[LDA] HfO2 in the polar orthorhombic Pca2_1 phase, ε_biax = +2%, (011) film, monodomain, axes: 1 long, 3 along P (P = 0 in fluorite) (remark: not checked against measurements): d33,f (clamped film, out-of-plane) = -2.22 pm/V
[LDA] polar o-ZrO2 with 6.25% of the cations replaced by Si, coherently strained (111) film, +1% biaxial, disorder represented by one Zr30Si2O64 quasirandom cell, single ferroelectric domain, 1-axis long, 3-axis parallel to the fluorite-referenced polarization (remark: not checked against measurements): d33,f (clamped film, out-of-plane) = 0.34 pm/V
[r²SCAN+rVV10] polar orthorhombic (Pca21) ZrO2 with Lu on 6.25% of the cation sites and compensating vacancies on 1.56% of the O sites, coherently strained (111) film, +2% biaxial, disorder represented by one Zr30Lu2O63 quasirandom cell, single ferroelectric domain, 1-axis long, 3-axis parallel to the fluorite-referenced polarization (remark: not checked against measurements): d33,f (clamped film, out-of-plane) = 1.44 pm/V
[r²SCAN+rVV10] polar orthorhombic (Pca21) HfO2 with Ba on 3.12% of the cation sites and compensating vacancies on 1.56% of the O sites, coherently strained (001) film, 0% biaxial, disorder represented by one Hf31BaO63 quasirandom cell, single ferroelectric domain, 1-axis long, 3-axis parallel to the fluorite-referenced polarization (remark: not checked against measurements): d33,f (clamped film, out-of-plane) = -3.71 pm/V
[r2SCAN] wurtzite Al0.67Sc0.33N alloyed with Ga at 8.33% of the cation sites, (0001) layer biaxially strained by +1%, one quasi-random Al28Sc16Ga4N48 structure, one polar domain (remark: the same calculation in r2SCAN+rVV10 missed its lab check): d33,f (clamped film, out-of-plane) = 14.26 pm/V
[r²SCAN+rVV10] wurtzite AlN with Sc on 25% of the cation sites, (0001) film at 0% biaxial strain, one quasi-random Al36Sc12N48 cell, single domain (remark: not checked against measurements): d33,f (clamped film, out-of-plane) = 9.06 pm/V
[PBEsol] polar orthorhombic (Pca21) HfO2 with Ca on 3.12% of the cation sites and compensating vacancies on 1.56% of the O sites, coherently strained (111) film, +2% biaxial, disorder represented by one Hf31CaO63 quasirandom cell, single ferroelectric domain, 1-axis long, 3-axis parallel to the fluorite-referenced polarization (remark: not checked against measurements): d33,f (clamped film, out-of-plane) = -0.26 pm/V
[r2SCAN] polar orthorhombic (Pca21) HfO2 with W on 12.5% of the cation sites and compensating vacancies on 6.25% of the cation sites, stress-free, one quasi-random Hf26W4O64 cell, single domain, axis 1 the long one and 3 along the polarization as counted from fluorite (remark: not checked against measurements): film piezoelectric modulus d33,f under substrate clamping, along c = -5.38 pm/V
[LDA] polar o-HfO2 with 6.25% of the cations replaced by Si, coherently strained (001) film, 0% biaxial, disorder represented by one Hf30Si2O64 quasirandom cell, single ferroelectric domain, 1-axis long, 3-axis parallel to the fluorite-referenced polarization (remark: not checked against measurements): d33,f (clamped film, out-of-plane) = -4.49 pm/V
[r²SCAN+rVV10] polar orthorhombic (Pca21) HfO2 with Sc on 12.5% of the cation sites and compensating vacancies on 3.12% of the O sites, coherently strained (001) film, +2% biaxial, disorder represented by one Hf28Sc4O62 quasirandom cell, single ferroelectric domain, 1-axis long, 3-axis parallel to the fluorite-referenced polarization (remark: not checked against measurements): d33,f (clamped film, out-of-plane) = -4.19 pm/V
[r2SCAN] polar o-Hf0.5Zr0.5O2 with 6.25% of the cations replaced by Ce, coherently strained (001) film, -3% biaxial, disorder represented by one Hf15Zr15Ce2O64 quasirandom cell, single ferroelectric domain, 1-axis long, 3-axis parallel to the fluorite-referenced polarization (remark: not checked against measurements; functionals disagree widely): d33,f (clamped film, out-of-plane) = -1.03 pm/V
[r2SCAN] wurtzite-type AlN with calcium substituted on 8.33% and silicon on 8.33% of the cation sites, (0001) layer biaxially strained by -3%, one quasi-random Al40Ca4Si4N48 structure, one polar domain (remark: the same calculation in r2SCAN+rVV10 missed its lab check): d33,f (clamped film, out-of-plane) = 2.22 pm/V
[PBEsol] polar orthorhombic (Pca21) ZrO2 with Sc on 6.25% of the cation sites and compensating vacancies on 1.56% of the O sites, coherently strained (111) film, +2% biaxial, disorder represented by one Zr30Sc2O63 quasirandom cell, single ferroelectric domain, 1-axis long, 3-axis parallel to the fluorite-referenced polarization (remark: not checked against measurements): d33,f (clamped film, out-of-plane) = 1.52 pm/V
[LDA] wurtzite ZnO with Mg on 16.7% of the cation sites, (0001) film at +1% biaxial strain, one quasi-random Zn40Mg8O48 cell, single domain (remark: the same calculation in r2SCAN+rVV10 missed its lab check): d33,f (clamped film, out-of-plane) = 7.61 pm/V
[LDA] wurtzite GaN alloyed with Y at 8.33% of the cation sites, (0001) layer biaxially strained by +3%, one quasi-random Ga44Y4N48 structure, one polar domain (remark: the same calculation in r2SCAN+rVV10 missed its lab check): d33,f (clamped film, out-of-plane) = 5.53 pm/V
[r²SCAN+rVV10] wurtzite GaN alloyed with B at 16.7% of the cation sites, (0001) layer biaxially strained by +3%, one quasi-random Ga40B8N48 structure, one polar domain (remark: this method missed its lab check): d33,f (clamped film, out-of-plane) = 2.82 pm/V
[LDA] wz-AlN with Si and compensating vacancies on 6.25% and 2.08% of the cation lattice sites, respectively, (0001) layer biaxially strained by +3%, one quasi-random Al44Si3N48 structure, one polar domain (remark: the same calculation in r2SCAN+rVV10 missed its lab check): d33,f (clamped film, out-of-plane) = 8.86 pm/V
[PBEsol] polar orthorhombic (Pca21) ZrO2 with Y on 12.5% of the cation sites and compensating vacancies on 3.12% of the O sites, coherently strained (001) film, +2% biaxial, disorder represented by one Zr28Y4O62 quasirandom cell, single ferroelectric domain, 1-axis long, 3-axis parallel to the fluorite-referenced polarization (remark: not checked against measurements; a more distorted form of the stress-free polar phase is lower): d33,f (clamped film, out-of-plane) = -5.11 pm/V
[LDA] wurtzite AlN with Ca on 16.7% of the cation sites and Zr on 16.7% of the cation sites, (0001) film at -2% biaxial strain, one quasi-random Al32Ca8Zr8N48 cell, single domain (remark: the same calculation in r2SCAN+rVV10 missed its lab check): d33,f (clamped film, out-of-plane) = 6.21 pm/V
[r²SCAN+rVV10] wurtzite GaN alloyed with Y at 33.3% of the cation sites, (0001) layer biaxially strained by -1%, one quasi-random Ga32Y16N48 structure, one polar domain (remark: this method missed its lab check): d33,f (clamped film, out-of-plane) = 7.17 pm/V
[LDA] Ga/Nb co-substituted Pca2₁ HfO2 (Ga on 12.5% of cation sites, Nb on 12.5% of cation sites), 0 GPa, Hf24Ga4Nb4O64 quasirandom supercell, single configuration, single domain, 1-axis on the long axis, 3-axis on the polarization vector as defined from cubic fluorite (remark: not checked against measurements; functionals disagree widely): film piezoelectric modulus d33,f under substrate clamping, along c = -4.43 pm/V
[r2SCAN] wurtzite AlN alloyed with Lu at 33.3% of the cation sites, (0001) layer biaxially strained by +2%, one quasi-random Al32Lu16N48 structure, one polar domain (remark: the same calculation in r2SCAN+rVV10 missed its lab check): d33,f (clamped film, out-of-plane) = 13.21 pm/V
[LDA] Y/Ta co-substituted Pca2₁ ZrO2 (Y on 6.25% of cation sites, Ta on 6.25% of cation sites), coherently strained (001) film, 0% biaxial, disorder represented by one Zr28Y2Ta2O64 quasirandom cell, single ferroelectric domain, 1-axis long, 3-axis parallel to the fluorite-referenced polarization (remark: not checked against measurements): d33,f (clamped film, out-of-plane) = -4.92 pm/V
[r2SCAN] polar orthorhombic (Pca21) ZrO2 with Mg on 3.12% of the cation sites and compensating vacancies on 1.56% of the O sites, coherently strained (111) film, +2% biaxial, disorder represented by one Zr31MgO63 quasirandom cell, single ferroelectric domain, 1-axis long, 3-axis parallel to the fluorite-referenced polarization (remark: not checked against measurements): d33,f (clamped film, out-of-plane) = 0.39 pm/V
[r2SCAN] Al/V co-substituted Pca2₁ HfO2 (Al on 6.25% of cation sites, V on 6.25% of cation sites), 0 GPa, Hf28Al2V2O64 quasirandom supercell, single configuration, single domain, 1-axis on the long axis, 3-axis on the polarization vector as defined from cubic fluorite (remark: not checked against measurements): film piezoelectric modulus d33,f under substrate clamping, along c = -7.06 pm/V
[LDA] wurtzite-type AlN with magnesium substituted on 16.7% and zirconium on 16.7% of the cation sites, (0001) layer biaxially strained by -1%, one quasi-random Al32Mg8Zr8N48 structure, one polar domain (remark: the same calculation in r2SCAN+rVV10 missed its lab check): d33,f (clamped film, out-of-plane) = 9.38 pm/V
[r2SCAN] wurtzite GaN alloyed with La at 8.33% of the cation sites, (0001) layer biaxially strained by 0%, one quasi-random Ga44La4N48 structure, one polar domain (remark: the same calculation in r2SCAN+rVV10 missed its lab check): d33,f (clamped film, out-of-plane) = 2.57 pm/V
[r²SCAN+rVV10] wurtzite GaN with Mg on 16.7% of the cation sites and Hf on 16.7% of the cation sites, (0001) film at +2% biaxial strain, one quasi-random Ga32Mg8Hf8N48 cell, single domain (remark: this method missed its lab check): d33,f (clamped film, out-of-plane) = 11.33 pm/V
[LDA] polar orthorhombic (Pca21) Hf0.5Zr0.5O2 with Ba on 3.12% of the cation sites and compensating vacancies on 1.56% of the O sites, coherently strained (001) film, -3% biaxial, disorder represented by one Zr16Hf15BaO63 quasirandom cell, single ferroelectric domain, 1-axis long, 3-axis parallel to the fluorite-referenced polarization (remark: not checked against measurements; functionals disagree widely): d33,f (clamped film, out-of-plane) = -2.45 pm/V
[r2SCAN] wurtzite Al0.75Sc0.25N alloyed with La at 8.33% of the cation sites, (0001) layer biaxially strained by +3%, one quasi-random Al32Sc12La4N48 structure, one polar domain (remark: the same calculation in r2SCAN+rVV10 missed its lab check): d33,f (clamped film, out-of-plane) = 16.92 pm/V
[LDA] wurtzite AlN alloyed with Y at 16.7% of the cation sites, (0001) layer biaxially strained by -1%, one quasi-random Al40Y8N48 structure, one polar domain (remark: the same calculation in r2SCAN+rVV10 missed its lab check): d33,f (clamped film, out-of-plane) = 5.89 pm/V
[LDA] wurtzite GaN with Lu on 33.3% of the cation sites, (0001) film at -2% biaxial strain, one quasi-random Ga32Lu16N48 cell, single domain (remark: the same calculation in r2SCAN+rVV10 missed its lab check): d33,f (clamped film, out-of-plane) = 4.36 pm/V